First-principles data

Q: What does r2SCAN give for Na2MnSe2S (C2/m)?
A: The formation energy is -1.02 eV per atom.

Task: estimate the r2SCAN result for La5AuGa2 intermetallic (I4/mcm, no. 140).
Answer: formation energy -0.56 eV per atom

Q: What does r2SCAN give for Nb5NiRu6 intermetallic (Immm, no. 71)?
A: The formation energy is -0.24 eV per atom.

Q: What does r2SCAN give for Zr5Bi (Cmmm)?
A: The formation energy is -0.16 eV per atom.